{"compound": "intermetallic Zn₃Ir", "space_group": "I4/mmm", "method": "r²SCAN", "lowest q = 0 optical phonon frequency ν_opt (minus sign if imaginary) [1/cm]": 96.74}
{"compound": "silicon tetrafluoride (SiF₄)", "space_group": "I-43m", "system": "at 2 GPa", "method": "DFT-LDA", "lowest q = 0 optical phonon frequency ν_opt (minus sign if imaginary) [1/cm]": 189.8}
{"compound": "cesium magnesium iodide (CsMgI₃)", "space_group": "P6₃/mmc", "method": "GGA-PBEsol", "lowest q = 0 optical phonon frequency ν_opt (minus sign if imaginary) [1/cm]": 16.63}
{"compound": "chalcopyrite magnesium silicon arsenide", "space_group": "I-42d", "method": "HSE", "lowest q = 0 optical phonon frequency ν_opt (minus sign if imaginary) [1/cm]": 84.03}